Crystal  Space group  Case  Theory  Remark  Result
Mg2TaN3  C2/m  (010) surface, 9.2 Å film  HISS+SOC  -  conduction band minimum below the vacuum level 3.4 eV
tetragonal RuMg₃  I4/mmm, tetragonal  (100) face, 8.2 Å thick  DFT-HSE06  -  theoretical band gap Eg 0.0 eV
rhombohedral HgCaI₂  R3̄m, rhombohedral  (112̄0) face, 11.0 Å thick  DFT-r2SCAN  -  conduction band minimum below the vacuum level 2.3 eV
perovskite ZnGeO₃  Pnma, orthorhombic  point defect B_Ge, 12.5% B doping  N12-SX  -  theoretical width of the largest electronic gap close to EF 2.980 eV; theoretical HOMO-LUMO gap 2.980 eV; total spin magnetic moment of the cell 1 μB; maximum atom-resolved spin moment 0.500 μB
monoclinic Pd₈CoMn₂  C2/m, monoclinic  -  DFT-PBEsol  doubtful  magnetic moment per atom 1.1 μB per atom
cubic Mn₂WSi  Fm3̄m, cubic  (110) face, 6.1 Å thick  HISS  -  theoretical band gap Eg 0.0 eV
orthorhombic Mo₃TaNb₁₂  Amm2, orthorhombic  -  DFT-r2SCAN  -  calculated density 9.418 g/cm3; mean nearest-neighbor separation 2.815 angstrom; cell parameter a 6.543 angstrom; b-axis lattice constant 6.540 angstrom; lattice parameter c 13.05 angstrom; mean interatomic distance between molybdenum and its 8 nearest neighbouring atoms 2.820 angstrom
CaV2O6  C2/c  (001) surface, 11.1 Å film  HSE12  -  conduction band minimum below the vacuum level 3.6 eV
L12 MnNi3  Pm-3m  Mo substituting for Ni, 16.7% Mo  DFT-PBEsol  doubtful: the average over energy may be far from the value at the Fermi level itself, and can even change the other way  electronic density of states near the Fermi level (within about 0.4 eV) 0.964 states/eV per atom; spin polarization near EF -6.28 %
monoclinic TiHfSe₂Te₂  Cm, monoclinic  -  rVV10  -  ΔHf -0.9 eV atom⁻¹
BaMnCoP2  -  (100) film, about 8 Å thick, with Cu for the outermost Mn  PBEsol+DMFT  -  highest long-lived on-site d-electron moment in the paramagnetic (PM) phase 0.843 μB; largest instantaneous d-shell magnetic moment 2.121 μB; quasiparticle mass enhancement 1.470
tetragonal InSb₂O₄Br  P4/mmm, tetragonal  point defect Se_Br, on 1 of 4 sublattice sites  DFT-HSE06  doubtful: it includes the strain energy of another functional's geometry  ΔE_sub 2.2 eV
CV2  P-3m1  -  HSE12s  -  electronic density of states near the Fermi level (within about 0.4 eV) 0.341 states/eV per atom
hexagonal ZnHf₄N₃  P6₃/mmc, hexagonal  point defect F_N (site 2 of 2), on 1 of 18 sublattice sites  DFT-PBEsol  -  ΔE_sub 1.5 eV
monoclinic Ga₂Zn₂Au₅  C2/m, monoclinic  -  MACE-MPA-0 (machine-learned potential)  -  mean atomic volume 18 A^3/atom
monoclinic PtNi₂Co₈  C2/m, monoclinic  -  PET-OMat-S (machine-learned potential)  -  ΔHf 0.0 eV atom⁻¹